- Si3Ge2Sn (I-4m2, No. 119), (100) facet, 8.0 Å film, hydrogen-capped: DFT-LDA electron affinity 3.74 eV